First-principles data

According to r2SCAN meta-GGA, the (1 0 0) facet of Ba2 In2 O5 (P21/c) has a VBM depth below vacuum of 5.81 eV.
At the r²SCAN+rVV10 level, Ga5 Sr1 (P6/mmm) shows a magnetization M of 0.00 μ_B/atom.
According to r2SCAN meta-GGA, In24WSi23O72 (C2) has a calculated band gap of 0.39 eV.
At the HSE06 hybrid DFT level, O1 Se1 Sr1 Zn1 (P63mc) shows a calculated lowest direct bandgap of 3.26 eV and a calculated band gap including spin-orbit coupling of 3.13 eV.